| Crystal | Space group | Theory | Re(ε) at 633 nm | Imaginary part of the relative permittivity at 633 nm |
|---|---|---|---|---|
| V2PtGa | P4/mmm | r2SCAN | -1.4 | 24 |
| Cu2AuSn4 | R-3m | r2SCAN | -24 | 28 |
| YSc2Zn2 | Cmcm | r2SCAN | 0.07 | 18 |
| TiW5 | Cmmm | r2SCAN | -1.5 | 25 |